Calculations on barium indium aluminum fluoride (BaInAlF6) (P312) with rMS-RPBEl (remark: doubtful: it relaxed to a cell whose proportions differ from the given one's by over 8%) yield a formation enthalpy of -3.03 eV per atom.
With SevenNet-0 (machine-learned potential), we obtain for the Pt-Cu compound PtCu (C2) an atomic volume of 14.0 Å³ per atom.
Calculations on TaCo2Al5 (I4/mmm) with DFT (r2SCAN) yield a formation enthalpy of -0.44 eV per atom.
Calculations on K2UO4 (I4/mmm) with DFT (PBEsol) yield an εs of 12.9.
Calculations on the Mg-Hf-Ni compound MgHf2Ni9 (P4/mmm) with PBEsol+DMFT yield a highest long-lived on-site d-electron moment in the paramagnetic (PM) phase of 0.286 μ_B, a highest instantaneous on-site magnetic moment of the d electrons of 1.008 μ_B and a quasiparticle mass enhancement 1/Z of 1.660.
With PET-OMAD-S (machine-learned potential), we obtain for YBi3Mo4N12 (C2) a formation enthalpy of -0.25 eV per atom.
With DFT (r2SCAN), we obtain for ordered Cd0.375Zn0.625S0.75Te0.25 (P3m1) an orientationally averaged effective hole mass (harmonic average) of 0.332 m_0.
With LDA+SOC, we obtain for Ta2Mn3Al (P4/mmm) (-1.2% biaxial strain in the (110) plane) a net magnetization of 0.23 μB/atom.